r2SCAN meta-GGA run on SnPbSSe (R3m), under uniaxial strain of +1.6% in the [1-100] direction, other dimensions fixed finished: lowest optical phonon at the zone centre (negative if imaginary) = 22.53 cm⁻¹